First-principles data

6H-SrMnO3 [P63/mmc]; r2SCAN; mean atomic volume 11.3 A^3/atom
Pd3S4 [R-3m]; optB86b-vdW; mass density 6.14 g/cm³; energy relative to competing phases 138 meV/atom; total density of states (TDOS) at E_F 0.37 per eV per atom